crystal; space group; theory; result
Au2InSn; Pm; r²SCAN; "small-sphere absorption in water over the 400–700 nm range 9.2 μm²/μm³; small-sphere absorption in water over the 700–1350 nm range 1.8 μm²/μm³"
CsVMo2O8; P-3m1, trigonal; HSE; magnitude of the largest V magnetic moment within atomic spheres 1.50 Bohr magnetons